First-principles data

Calculations on NiAs-type MoN with vdW-DF-C09 (remark: doubtful) yield a mean Fermi velocity ⟨vF⟩ of 3.563 10⁵ m/s. With GGA-PBEsol, we obtain for C1 N2 Nb4 Si1 (C2/m) (biaxial ε∥ = +4.5%, (001) plane) a DOS within ~0.2 eV of EF of 0.465 states/eV per atom.